We ran HSE06-D3(BJ)//r2SCAN+rVV10 on the reaction O-H* + Zr(NEtMe)4 → O-Zr(NEtMe)3* + HNEtMe (first ligand exchange) on InGaZnO₄ (amorphous, OH coverage 6.9 nm⁻²) (lateral cell size 1.16 nm²) (remark: r2SCAN+rVV10 missed its lab check on barriers; no saddle was found; one patch of a glass that a learned potential made; the barrier from the intact adsorbed state is unknown; the path is probably at a poor site) and found that its overall Ea (max. rise from any state to a later state, incl. desorption) is 0.10 eV.